Computed values

Si₂CGe (space group P-4m2, tetragonal), at 5 GPa
functional: HSE06
calculated electronic band gap: 0.00 eV

Bi₃Rh₄Mn₄Sb (space group P-43m, cubic)
functional: mBEEF
remark: doubtful: it includes the strain energy of another functional's geometry
ΔH_mix relative to MnRhSb (F-43m) and MnRhBi (F-43m): 0.833 meV/atom